NaMgIrH6 (space group No. 216), Au substitutional on Mg, 1 out of 4 / MGGAC / net spin moment of the cell 0.993 μB / largest spin moment on one atom 0.302 μB
barium iodide (space group No. 157), S substitutional on I (4-fold site), 1 out of 18 / DFT-PBEsol / net spin moment of the cell 1 μB / largest spin moment on one atom 0.291 μB